First-principles data

We ran r2SCAN+rVV10 on a neutral vacancy on the As sublattice in orpiment (arsenic trisulfide) (As-rich) and found that its defect formation enthalpy ΔH<sub>f</sub> is 1.55 eV.

We ran r2SCAN+rVV10 on a neutral vacancy on the Ge sublattice in trigonal CdGe<sub>2</sub>I<sub>6</sub> (P-31m, No. 162) (Ge-rich) and found that its defect formation enthalpy ΔH<sub>f</sub> is 1.69 eV.

When a neutral Bi vacancy in nevskite (BiSe) (P-3m1) (Bi-rich) is calculated with r2SCAN+rVV10, the defect formation enthalpy ΔH<sub>f</sub> is 1.12 eV.

We ran r2SCAN+rVV10 on a neutral vacancy on the S sublattice in tetragonal Ag<sub>2</sub>MgS<sub>4</sub>Si (I-42m, No. 121) (S-rich) and found that its defect formation enthalpy ΔH<sub>f</sub> is 2.59 eV.

When a neutral O vacancy in NiWO4 (P2/c) (O-rich) is calculated with r2SCAN meta-GGA, the defect formation enthalpy ΔH<sub>f</sub> is 5.20 eV.

We ran r2SCAN+rVV10 on a neutral vacancy on the Cd sublattice in orthorhombic CdPt<sub>2</sub>Sb (Pbcm, No. 57) (Cd-rich) and found that its defect formation enthalpy ΔH<sub>f</sub> is 2.43 eV.

We ran r2SCAN meta-GGA on a neutral vacancy on the N sublattice in rhombohedral Ga<sub>2</sub>N<sub>3</sub>Ti<sub>5</sub> (R-3m, No. 166) (N-rich) and found that its defect formation enthalpy ΔH<sub>f</sub> is 3.65 eV.

When a neutral vacancy on the Mg sublattice in trigonal In<sub>2</sub>Mg<sub>2</sub>Te<sub>5</sub> (P-3m1, No. 164) (Mg-rich) is calculated with r2SCAN meta-GGA, the defect formation enthalpy ΔH<sub>f</sub> is 3.34 eV.

We ran r2SCAN meta-GGA on a neutral S vacancy in K2Cu2ZrS4 (C2/m) (S-rich) and found that its defect formation enthalpy ΔH<sub>f</sub> is 3.23 eV.

We ran r2SCAN+rVV10 on a neutral Sb vacancy in InSbS3 (Pnma) (Sb-rich) and found that its defect formation enthalpy ΔH<sub>f</sub> is 2.94 eV.

When a neutral vacancy on the Te sublattice in rhombohedral GaSbTeZn (R3m, No. 160) (Te-rich) is calculated with r2SCAN+rVV10, the defect formation enthalpy ΔH<sub>f</sub> is 3.29 eV.

When a neutral vacancy on the Cl sublattice in triclinic AuBiCl<sub>6</sub> (P-1, No. 2) (Cl-rich) is calculated with r2SCAN+rVV10, the defect formation enthalpy ΔH<sub>f</sub> is 1.69 eV.

We ran r2SCAN+rVV10 on a neutral vacancy on the In sublattice in monoclinic In<sub>4</sub>S<sub>2</sub>Se<sub>3</sub> (C2/m, No. 12) (In-rich) and found that its defect formation enthalpy ΔH<sub>f</sub> is 0.27 eV.

When a neutral vacancy on the O sublattice in alpha-quartz silica (P3<sub>1</sub>21, No. 152) (O-rich) is calculated with r2SCAN meta-GGA, the defect formation enthalpy ΔH<sub>f</sub> is 5.61 eV.

We ran r2SCAN meta-GGA on a neutral vacancy on the Cu sublattice in orthorhombic Cu<sub>2</sub>KNbS<sub>4</sub> (Ama2, No. 40) (Cu-rich) and found that its defect formation enthalpy ΔH<sub>f</sub> is 1.36 eV.

When a neutral Sr vacancy in Sr2La2O5 (Cmce) (Sr-rich) is calculated with r2SCAN meta-GGA, the defect formation enthalpy ΔH<sub>f</sub> is 7.66 eV.

We ran r2SCAN meta-GGA on a neutral vacancy on the O sublattice in monoclinic Au<sub>3</sub>O<sub>6</sub>Pb (C2/m, No. 12) (O-rich) and found that its defect formation enthalpy ΔH<sub>f</sub> is 1.55 eV.

We ran r2SCAN meta-GGA on a neutral vacancy on the Pd sublattice in orthorhombic InPd<sub>2</sub> (Pnma, No. 62) (Pd-rich) and found that its defect formation enthalpy ΔH<sub>f</sub> is 1.01 eV.

We ran r2SCAN meta-GGA on a neutral N vacancy in ZnAl2GeN4 (Pc) (N-rich) and found that its defect formation enthalpy ΔH<sub>f</sub> is 4.55 eV.

We ran r2SCAN meta-GGA on a neutral O vacancy in BaPb2(SO4)3 (P1) (O-rich) and found that its defect formation enthalpy ΔH<sub>f</sub> is 2.67 eV.

When a neutral vacancy on the C sublattice in tetragonal C<sub>5</sub>HfZr<sub>4</sub> (I4/mmm, No. 139) (C-rich) is calculated with r2SCAN meta-GGA, the defect formation enthalpy ΔH<sub>f</sub> is 1.14 eV.

We ran r2SCAN+U on a neutral vacancy on the O sublattice in alpha-MnMoO4-type chromium vanadate (O-rich) and found that its defect formation enthalpy ΔH<sub>f</sub> is 3.83 eV.

We ran r2SCAN+rVV10 on a neutral vacancy on the Te sublattice in cubic K<sub>3</sub>SbTe<sub>3</sub> (P2<sub>1</sub>3, No. 198) (Te-rich) and found that its defect formation enthalpy ΔH<sub>f</sub> is 1.90 eV.

We ran r2SCAN meta-GGA on a neutral vacancy on the O sublattice in cubic CaO<sub>12</sub>Pd<sub>3</sub>V<sub>4</sub> (Im-3, No. 204) (O-rich) and found that its defect formation enthalpy ΔH<sub>f</sub> is 2.88 eV.